Simulation summary

monoclinic CuAuCs₂Te₂ [C2/m] by HSE06 hybrid DFT => mean distance from Te to its 2 nearest neighbours 2.542 Å